First-principles data

Task: estimate the r2SCAN+U shifted to the HSE06 gap result for Fe3O10P2 (P2_1/c).
Answer: computed absorption onset relative to the band gap 0.02 eV, energy at which direct absorption first reaches 10 per micrometre 2.21 eV, α_direct at λ = 589 nm 0.00 per μm and photovoltaic efficiency limit of a 0.5 μm film from direct optical transitions 20.2 %

Q: What does r2SCAN+rVV10 shifted to the HSE06 gap give for AsCl12InRb4 (P4/mmm)?
A: The computed absorption onset relative to the band gap is 0.38 eV, the energy at which direct absorption first reaches 10 per micrometre is 2.39 eV, the α_direct at λ = 589 nm is 5.0 per μm and the photovoltaic efficiency limit of a 0.5 μm film from direct optical transitions is 18.6 %.

Task: estimate the r2SCAN+rVV10 shifted to the HSE06 gap result for PbO (Cmcm).
Answer: computed absorption onset relative to the band gap 0.26 eV, energy at which direct absorption first reaches 10 per micrometre 3.13 eV, α_direct at λ = 589 nm 0.00 per μm and photovoltaic efficiency limit of a 0.5 μm film from direct optical transitions 12.5 %

Task: estimate the r2SCAN shifted to the HSE06 gap result for Tl2CaSnO6 (R3).
Answer: computed absorption onset relative to the band gap 0.50 eV, energy at which direct absorption first reaches 10 per micrometre 2.85 eV, α_direct at λ = 589 nm 0.26 per μm and photovoltaic efficiency limit of a 0.5 μm film from direct optical transitions 14.5 %

Task: estimate the r2SCAN shifted to the HSE06 gap result for IrMgO6Sr2 (I4/m).
Answer: computed absorption onset relative to the band gap 0.56 eV, energy at which direct absorption first reaches 10 per micrometre 2.29 eV, α_direct at λ = 589 nm 1.0 per μm and photovoltaic efficiency limit of a 0.5 μm film from direct optical transitions 16.0 %

Task: estimate the r2SCAN shifted to the HSE06 gap result for Fe2CrSe4 (Cm).
Answer: computed absorption onset relative to the band gap 0.12 eV, energy at which direct absorption first reaches 10 per micrometre 1.11 eV, α_direct at λ = 589 nm 49 per μm and photovoltaic efficiency limit of a 0.5 μm film from direct optical transitions 23.9 %

Q: What does r2SCAN+U shifted to the HSE06 gap give for F4Fe3O2 (Pm)?
A: The computed absorption onset relative to the band gap is 0.65 eV, the energy at which direct absorption first reaches 10 per micrometre is 2.83 eV, the α_direct at λ = 589 nm is 0.27 per μm and the photovoltaic efficiency limit of a 0.5 μm film from direct optical transitions is 9.0 %.

Task: estimate the r2SCAN shifted to the HSE06 gap + SOC result for BiCa2K2P (P4mm).
Answer: computed absorption onset relative to the band gap 0.29 eV, energy at which direct absorption first reaches 10 per micrometre 2.33 eV, α_direct at λ = 589 nm 5.4 per μm and photovoltaic efficiency limit of a 0.5 μm film from direct optical transitions 25.9 %

Task: estimate the r2SCAN shifted to the HSE06 gap result for Mg4N4Zr (P-1).
Answer: computed absorption onset relative to the band gap 0.36 eV, energy at which direct absorption first reaches 10 per micrometre 3.79 eV, α_direct at λ = 589 nm 0.00 per μm and photovoltaic efficiency limit of a 0.5 μm film from direct optical transitions 6.7 %

Task: estimate the r2SCAN shifted to the HSE06 gap result for HgO6SnTe (P-31c).
Answer: computed absorption onset relative to the band gap 0.85 eV, energy at which direct absorption first reaches 10 per micrometre 4.00 eV, α_direct at λ = 589 nm 0.00 per μm and photovoltaic efficiency limit of a 0.5 μm film from direct optical transitions 4.3 %

Task: estimate the r2SCAN shifted to the HSE06 gap result for AsAu2BiNa4 (Amm2).
Answer: computed absorption onset relative to the band gap 0.25 eV, energy at which direct absorption first reaches 10 per micrometre 1.13 eV, α_direct at λ = 589 nm 37 per μm and photovoltaic efficiency limit of a 0.5 μm film from direct optical transitions 21.0 %

Q: What does r2SCAN+U shifted to the HSE06 gap give for Br6GaInU (P-31c)?
A: The computed absorption onset relative to the band gap is 0.48 eV, the energy at which direct absorption first reaches 10 per micrometre is 4.44 eV, the α_direct at λ = 589 nm is 0.27 per μm and the photovoltaic efficiency limit of a 0.5 μm film from direct optical transitions is 12.7 %.